Calculated properties

third intermediate in the aqueous cleavage of the Si-N bond of SiF3-NHSiH3 (a cluster model of silicon nitride) by HF with acetic acid, 3 further explicit waters, etchant at 1 mol/L, its parts already together, associative path; at this point: adduct by B3LYP-D4/C-PCM -> r(Si–N_leaving) 1.961 Å, length of the new Si-O bond 1.856 Å, angle θ between the newly formed bond and the bond to the leaving group (LG) 89 °
nitrogen vacancy (V_N) in the vicinity of the Si3N4/Si(001) interface, site in the amorphous Si3N4 film, 3.2 Å off interface 1, CN = 3 (Si) by r2SCAN (remark: one site in one model; a metastable level in HSE06; the same calculation in HSE06 missed its lab check) -> (+1/0) charge transition level above the Si VBM 0.35 eV
gas-phase reaction GaMe2(CH2tBu) → GaMe2 + CH2tBu by a collision-limit estimate on ωB97M-V//PBE0-D3(BJ) (remark: not checked against measurements) -> upper-bound log10 k(p→∞) at 200 °C, with k in s⁻¹ -14.1, upper-bound log10 k(p→∞) at 300 °C, with k in s⁻¹ -8.1, upper-bound log10 k(p→∞) at 400 °C, with k in s⁻¹ -4.0
amorphous mixed oxide of indium, gallium and zinc in the atomic proportions 1:1:2, Ga atom (with a share of the trapped electrons; neighbours O at 1.86, 1.92 and 1.95 Å; nearest metal Zn at 2.41 Å; 3.28 Å from the defect) at interstitial H (charge -1; as a hydroxyl; nearest metals Zn at 2.3 Å, Zn at 2.3 Å, Ga at 2.5 Å, Ga at 2.8 Å and In at 3.0 Å) by r2SCAN (remark: such values missed their lab check; a learned potential made the glass; metals trap two of the electrons, and in HSE06 such forms are almost never as stable as charge +1) -> nuclear quadrupole coupling constant C_Q of ⁷¹Ga -22.2 MHz, EFG tensor asymmetry 0.41
Rh [No. 225], random distribution of Si on the Rh sublattice, concentration of 5.8 per 100 host sites, no thermal vibrations, isotropic average by r2SCAN + Kubo-Greenwood on PBEsol geometries (remark: not checked against measurements) -> ρ_res 21.1 uOhm cm, ratio of residual resistivity ρ_0 to defect content 3.7 μΩ cm per % of sites
zinc-blende BP, point defect Mg_B, net charge -1 per defect, number density 1 x 10^20/cm^3, scattering by free charge carriers excluded by r2SCAN + T-matrix and Boltzmann transport (remark: this method missed its lab check on dopants that give free carriers) -> relative reduction in κ_ph (300 K) 65 %, additional thermal resistivity at 300 K 3.9 m K/kW
layered hexagonal Al0.75Sc0.25N alloyed with La (12.5% of the cation sublattice), flat layers imposed, zero pressure, one Al30Sc12La6N48 SQS by r2SCAN (remark: not checked against measurements) -> total energy difference with respect to the wurtzite phase 170.6 meV per formula unit
gas-phase oxidative addition Pt(CH3)2(cod) + SiH2Cl2 → PtH(SiHCl2)(CH3)2(cod), cod: 1,5-cyclooctadiene by ωB97X-D3(BJ) -> Hirshfeld partial charge on Pt in the reaction product 0.38 e